Simulation summary

formula	space group	system	measured	method	result
Li2SiWO6	R3	-	-	PBE0+SOC	computed smallest direct gap 5.362 eV; shear modulus (Hill average) 49.16 GPa; Young's modulus (Hill average) 127.9 GPa; elastic constant C11 306.9 GPa; elastic constant C12 133.3 GPa; elastic constant C13 19.20 GPa
BaGe2Te3	P-3m1	-	-	B1WC	computed smallest direct gap 1.687 eV
C34H54S2	P-1	-	-	HISS	computed smallest direct gap 3.844 eV
C4H12F4O2Se2Sn2	P-1	at 1.5 GPa	-	HSE06+D3(BJ)	computed smallest direct gap 4.903 eV; hole mass (harmonic mean over directions) 1.850 m_e
InAl3As3P	Amm2	-	-	PBE0	computed smallest direct gap 2.536 eV; median energy of the optical transitions 5.795 eV
Sr2ScAuO6	Fm-3m	under 6 GPa pressure	-	hybrid DFT (HSE06)	computed smallest direct gap 3.465 eV
Rb2SrCaAsP	Pm	+3% uniaxial strain along [100]	-	hybrid DFT (HSE06)	computed smallest direct gap 1.902 eV; hole mass (harmonic mean over directions) 1.202 m_e; energy relative to the unstrained cell 2.636 meV/atom; uniaxial stress, positive in tension 0.774 GPa
stannite-type Cu2ZnSiTe4	-	+2.4% (001) biaxial strain	unstrained Cu2ZnSiTe4 (tetragonal, I-42m): band gap 1.47 eV	M06-HF	computed smallest direct gap 5.782 eV
Tl5Br4I	C2/m	+3% biaxial strain in the (001) plane	-	GLLB-SC	computed smallest direct gap 3.883 eV
hexachlorobenzene (C6Cl6)	-	+0.5% (100) biaxial strain	-	rVV10	computed smallest direct gap 3.112 eV
ordered Ga0.875Al0.125Te0.25Se0.75	P3m1	-	-	DFT (r2SCAN)	computed smallest direct gap 1.314 eV
CH7Ga3O	P-1	-1.2% (010) biaxial strain	-	HSE06+D3(BJ)	computed smallest direct gap 3.743 eV
C5FeO5	C2/c	under 1.5 GPa pressure	-	r²SCAN+rVV10	computed smallest direct gap 3.788 eV
C14H12N2O4	P-1	+1.6% (001) biaxial strain	-	DFT (LDA)	computed smallest direct gap 2.780 eV
Mg2CdZnO4	P3m1	-1.2% biaxial strain in the (0001) plane	-	hybrid DFT (HSE06)	computed smallest direct gap 2.214 eV; hole mass (harmonic mean over directions) 1.231 m_e
HgPbSeTe	R3m	-	-	HSEsol	computed smallest direct gap 0.768 eV